First-principles data

With r2SCAN+rVV10, we obtain for a lone Ge ad-atom on Cu(110) a distance to the nearest Cu atom (at the easiest hop's saddle) of 2.29 Å, a height above the clean surface's outermost atom (at the easiest hop's saddle) of 1.15 Å, a Bader charge (at the easiest hop's saddle) of 0.05 e and a magnitude of its Hirshfeld spin moment (at the easiest hop's saddle) of 0.00 μB.